Simulation summary

near-interface Si dangling bond backed by three Si, HfSiO4 on Si(001), 0.6 Å into the Si from interface 1, the upper (001) face of Si against HfSiO4, total charge 0, reaction: Si• + H2S → Si-SH + H by HISS + transition-state theory with a kT/h prefactor (remark: one path at one site in one model; a route with other bond changes is lower; the released atom ends up bonded, not free; an end point may not be fully relaxed; more than one step, with one saddle converged; not checked against measurements) → log10 of the zero-point-corrected reverse rate per second (at 125 °C) 9.2, log10 of the zero-point-corrected reverse rate per second (at 400 °C) 11.0
O vacancy with one H inside, in amorphous InSiO (cation ratio In:Si = 14:1), mean over sites, Fermi level at the conduction band minimum, against ½O2 and ½H2 by HSE06 (remark: a learned potential made the glass; not checked against measurements) → formation energy (charge +1) 2.62 eV
Ru(acac)2(CO)2 adsorbed on Al-terminated RuAl(100) precovered with 1.9 CH3CH(CH2)CH3 per nm², 1.61 nm² cell, acac: acetylacetonate by optB88-vdW//rev-vdW-DF2 (remark: the same calculation in rev-vdW-DF2 missed its lab check on clean surfaces) → adsorption energy (negative if bound) -4.90 eV, change in adsorption energy from the clean surface (positive if weaker) -0.04 eV
single W adatom at a type-A step edge (square microfacet) of Ru(0001) by GGA-PBEsol (remark: the same calculation in r2SCAN+rVV10 missed its lab check on barriers; the adatom is metastable, as it's lower once it enters or rearranges the surface; the saddle is unconfirmed) → hopping barrier along the step's foot 1.244 eV
cubic yttrium oxide (space group No. 206), point defect Hf_Y, 6-fold O-coordinated Y site, mean distance 2.28 Å, total magnetic moment 1 μB for q = 0 and 0 μB for q = -1, metastable configuration for q = 0 by HISS → mass-weighted displacement ΔQ between the charge states (0/-1) 4.60 amu^½ Å, largest displacement of an atom between the charge states (0/-1) 0.35 Å
zinc blende GaN with Zn on 12.5% of the cation sites and Ge on 12.5% of the cation sites, stress-free, one quasi-random Ga36Zn6Ge6N48 cell by r²SCAN+rVV10 → volume per cation site 22.66 Å³
α-cristobalite SiO2(101) surface with 4.9 single silanol groups/nm², reaction Si-O-H* + LaCp3 → Si-O-La(C5H5)2* + CpH (next cycle's ligand exchange; following O-H* + SiCl4 → O-SiCl3* + HCl and then O-SiCl3* + H2O → O-SiCl2(OH)* + HCl and then O-SiCl2(OH)* + H2O → O-SiCl(OH)2* + HCl and then O-SiCl(OH)2* + H2O → O-Si(OH)3* + HCl; the grafted Si is bonded to one O of the surface), 1.63 nm² surface cell by transition-state theory on HSE06-D3(BJ)//r²SCAN+rVV10 (remark: r2SCAN+rVV10 missed its lab check on barriers; the products lie above the transition state) → log10 of the rate constant of crossing the barrier in s⁻¹ (from the adsorbed state, 100 °C) 5.2, log10 of the rate constant of crossing the barrier in s⁻¹ (from the adsorbed state, 200 °C) 6.9, log10 of the rate constant of crossing the barrier in s⁻¹ (from the adsorbed state, 300 °C) 8.0, log10 of the rate constant of crossing the barrier in s⁻¹ (from the adsorbed state, 400 °C) 8.8
amorphous indium-zinc oxide (1:5 In:Zn), O atom (bonded to 2 In and 2 Zn at 1.95 to 2.21 Å), pristine, quenched model 6 by LAK on r²SCAN geometries (remark: such values missed their lab check; a learned potential made the glass; the sign means little, as η is near 1) → quadrupole coupling C_Q of ¹⁷O -2.12 MHz
an S vacancy near the interface of amorphous HfO2 on monolayer WS2, 1.5 Å into the monolayer WS2 from interface 2, total charge +1, reaction: H in the S vacancy → the vacancy + H on a nearby anion by HSE06+D3(BJ) (remark: one path at one site in one model; not checked against measurements) → forward barrier 1.89 eV
hydroxylated alpha-phase Al2O3 (0001) with 15.3 × 10¹⁴ bridging OH groups per cm², Al atom (bonded to 3 O and Al of the surface) of the adsorbed product of the step O-H* + (O)2AlEt* → (O)3Al* + C2H6 (earlier: AlEt3 monomer binds at O-H and loses Et as C2H6, then the grafted group loses Et as C2H6 to another O-H), adsorbate coverage of 0.73 per nm² by PBEsol ΔSCF on r²SCAN+rVV10 geometries (remark: not checked against measurements; the product may have lower forms) → core-level Al 2p3/2 binding-energy shift (relative to Al bonded to 3 C in gaseous AlEt3) -1.64 eV
Mn on Si sites of the (131) twin boundary in the C54 polymorph of TiSi2, 1.37 solutes/nm², a < b < c setting by PBEsol + Landauer transport (remark: the same calculation in r2SCAN missed its lab check on pure metals' clean boundaries; what a magnetic solute adds depends strongly on the functional; may not be converged) → specific resistance added to the clean boundary's -0.040 fΩ m², specific resistance 1.88 fΩ m², mean electron reflection probability 54.0 %, Landauer conductance per area 0.2865 ×10¹⁵ S/m²
SiH2Cl adsorbed on Si-terminated tetragonal MoSi2(112) precovered with 4.0 PF3 per nm², 1.24 nm² cell by rev-vdW-DF2 (remark: the surface itself rearranges; the layer rearranges into a lower form than its reference; an adsorbed state may be short-lived; the layer has a lower arrangement that the search missed; the search may have missed a lower arrangement of the layer) → shortest bond from adsorbate Si to surface Si 2.37 Å, Si-H bond length within the adsorbate 1.49 Å, Si-Cl bond length within the adsorbate 2.09 Å